DFT results

| Formula | Symmetry | Method | E_form [eV/atom] |
|---|---|---|---|
| Li2PbSi | F-43m | GGA-PBEsol | 0.00 |
| Ti3Co13 | P-6m2 | MACE-MPA-0 (machine-learned potential) | -0.16 |